{"formula": "Mo1 Te4 W1", "case": "2D slab, in-plane ε_xx = ε_yy = +2.4%", "xc": "PBE+rVV10L", "ionisation energy [eV]": 4.9}
{"formula": "Ga4 S1 Se2 Te1", "case": "2D slab", "xc": "DFT (LDA)", "remark": "doubtful", "ionisation energy [eV]": 5.8}
{"formula": "ZrNBr", "case": "sheet", "xc": "HSE06@PBE", "ionisation energy [eV]": 7.0}
{"formula": "Mo1 S4 W1", "case": "2D slab, in-plane ε_xx = ε_yy = +1.5%", "xc": "DFT-r2SCAN", "ionisation energy [eV]": 5.9}
{"formula": "arsenic(III) selenide", "case": "2D slab", "xc": "DFT-PBE", "ionisation energy [eV]": 5.4}
{"formula": "Al1 Bi2 Sb1 Te6", "case": "2D slab", "xc": "HSE03", "remark": "doubtful", "ionisation energy [eV]": 5.0}
{"formula": "indium(II) selenide", "case": "2D slab", "xc": "PBE0@PBE", "ionisation energy [eV]": 6.8}
{"formula": "I2 S1 Sb2 Se1", "case": "2D slab, in-plane ε_xx = ε_yy = +3%", "xc": "HSE06@PBE", "remark": "doubtful: the step to a band edge, which was taken from another method's bands, may not hold here", "ionisation energy [eV]": 6.5}
{"formula": "Bi1 Sb1 Se2 Te1", "case": "2D slab, in-plane ε_xx = ε_yy = +2.25%", "xc": "DFT-PBEsol", "ionisation energy [eV]": 5.7}
{"formula": "InSbSeTe2", "case": "sheet, +1% biaxial strain in its plane", "xc": "DFT (LDA)", "remark": "doubtful", "ionisation energy [eV]": 5.7}
{"formula": "CaH2O2", "case": "sheet, +3% biaxial strain in its plane", "xc": "DFT-PBE", "ionisation energy [eV]": 4.9}
{"formula": "Mo1 Se4 W1", "case": "2D slab", "xc": "WC", "ionisation energy [eV]": 5.3}
{"formula": "molybdenum(IV) selenide", "case": "2D slab", "xc": "DFT-r2SCAN", "ionisation energy [eV]": 5.6}
{"formula": "Sn2BiNbO6", "case": "sheet", "xc": "DFT-HSE06", "ionisation energy [eV]": 6.1}
{"formula": "S1 Se1 Zr1", "case": "2D slab", "xc": "DFT-PBE", "remark": "doubtful", "ionisation energy [eV]": 5.9}
{"formula": "AlBCO", "case": "sheet", "xc": "DFT-PBEsol", "remark": "doubtful", "ionisation energy [eV]": 4.5}
{"formula": "CdSMoO6", "case": "sheet", "xc": "DFT (LDA)", "ionisation energy [eV]": 8.9}
{"formula": "Ti2W2MoS10", "case": "sheet", "xc": "DFT-HSE06", "ionisation energy [eV]": 6.5}
{"formula": "Hf1 Se8 Sn2 Zr1", "case": "2D slab, lattice parameters set to HfZrSn2S8 values", "xc": "DFT-r2SCAN", "ionisation energy [eV]": 5.8}
{"formula": "Pb2 S1 Se1", "case": "2D slab", "xc": "DFT-PBEsol", "remark": "doubtful", "ionisation energy [eV]": 4.4}
{"formula": "Br1 Li1 O4", "case": "2D slab", "xc": "PBE+D3(BJ)", "ionisation energy [eV]": 8.3}
{"formula": "As2 Ge3 P4 Si3", "case": "2D slab, in-plane ε_xx = ε_yy = +4%", "xc": "DFT-PBEsol", "remark": "doubtful", "ionisation energy [eV]": 5.6}
{"formula": "Se1 Te1 W1", "case": "2D slab", "xc": "DFT-HSE06", "remark": "doubtful", "ionisation energy [eV]": 5.7}
{"formula": "InGaSe2", "case": "sheet, +1.6% uniaxial strain in its plane, at right angles to a shortest lattice vector, other dimensions held", "xc": "DFT (LDA)", "remark": "doubtful", "ionisation energy [eV]": 6.0}